Calculated properties

| Crystal | System | Theory | Remark | Result |
|---|---|---|---|---|
| O at a subsurface interstitial site of the CsCl-structured RuSi(110) surface terminated by both Ru and Si | adsorbate density 9.6 O nm⁻² (7/cell), lowest-energy position of the weakest-bound atom for depths from 2.15 to 4.3 Å, remaining adsorbates on the surface | rev-vdW-DF2 | the layer reconstructs the surface, and other reconstructions may be lower; a whole plane shifted sideways, so it may depend on the slab's size | lowest of the three O normal-mode frequencies in a rigid host 423 cm⁻¹; middle of the three vibrational frequencies of O (host atoms fixed) 537 cm⁻¹; highest of three vibrational eigenfrequencies with only the O atom free to move 545 cm⁻¹ |
| atomic oxygen occupying a subsurface interstice of nickel/silicon-terminated NiSi(010) | with b < a < c, 5.2 O/nm² adsorbed layer (3 per cell), its most weakly bound atom at the lowest-energy site at depths up to 2.15 Å, the rest of the layer staying on the surface | rev-vdW-DF2 | a whole plane shifted sideways, so it may depend on the slab's size; metastable, as a structure with a displaced host atom lies lower | lowest of the three O normal-mode frequencies in a rigid host 358 cm⁻¹; middle of the three vibrational frequencies of O (host atoms fixed) 399 cm⁻¹; highest of three vibrational eigenfrequencies with only the O atom free to move 630 cm⁻¹ |
| O absorbed interstitially just under the (111) surface of Pd | weakest-bound O at 10.1 atoms/nm² (6/cell), most stable subsurface site at depth ≤ 2.15 Å, others still adsorbed | rev-vdW-DF2 | a host atom moved far off its site; metastable, as a structure with a displaced host atom lies lower | lowest of the three O normal-mode frequencies in a rigid host 411 cm⁻¹; middle of the three vibrational frequencies of O (host atoms fixed) 524 cm⁻¹; highest of three vibrational eigenfrequencies with only the O atom free to move 613 cm⁻¹ |
| subsurface interstitial O under the Sc-terminated ScSi(010) surface | axes c < a < b, the most weakly bound atom of an adsorbed layer of 10.3 O atoms/nm² (6 per cell), with the others left on the surface, most stable site up to 2.15 Å deep | rev-vdW-DF2 | a whole plane shifted sideways, so it may depend on the slab's size; metastable, as a structure with another adatom moved lies lower | lowest of the three O normal-mode frequencies in a rigid host 428 cm⁻¹; middle of the three vibrational frequencies of O (host atoms fixed) 492 cm⁻¹; highest of three vibrational eigenfrequencies with only the O atom free to move 583 cm⁻¹ |
| O absorbed interstitially just under the (111) surface of Rh | adsorbate density 14.2 O nm⁻² (8/cell), lowest-energy position of the weakest-bound atom for depths from 2.15 to 4.3 Å, remaining adsorbates on the surface | rev-vdW-DF2 | - | lowest of the three O normal-mode frequencies in a rigid host 578 cm⁻¹; middle of the three vibrational frequencies of O (host atoms fixed) 579 cm⁻¹; highest of three vibrational eigenfrequencies with only the O atom free to move 667 cm⁻¹ |
| added oxygen atom in amorphous Ti₃₅Al₁₅N₅₀ | in one cell, at the highest saddle of the easiest endless path, with nearby atoms Al 1.75, Al 1.81, Al 1.93, Al 2.18 Å away | r2SCAN | a learned potential made the glass; no mode is imaginary here, as the unstable one also moves the host | lowest of the three normal-mode frequencies of oxygen in a rigid host 338 cm⁻¹; O vibrational frequency (host atoms fixed, middle of three modes) 415 cm⁻¹; vibration frequency of the stiffest of the three oxygen modes in a static host 807 cm⁻¹ |
| subsurface interstitial O under the Al/Ru-terminated RuAl(110) surface | 1.3 O atoms/nm², most stable site 2.15 to 4.3 Å deep | rev-vdW-DF2 | - | lowest of the three O normal-mode frequencies in a rigid host 352 cm⁻¹; middle of the three vibrational frequencies of O (host atoms fixed) 397 cm⁻¹; highest of three vibrational eigenfrequencies with only the O atom free to move 622 cm⁻¹ |
| an extra O atom in amorphous Ni50Ta50 | in one cell, at the highest saddle of the easiest endless path, with nearby atoms Ni 1.88, Ta 2.05, Ta 2.07, Ta 2.15, Ta 2.59 Å away | r2SCAN | a learned potential made the glass; no mode is imaginary here, as the unstable one also moves the host | lowest of the three normal-mode frequencies of oxygen in a rigid host 208 cm⁻¹; O vibrational frequency (host atoms fixed, middle of three modes) 447 cm⁻¹; vibration frequency of the stiffest of the three oxygen modes in a static host 545 cm⁻¹ |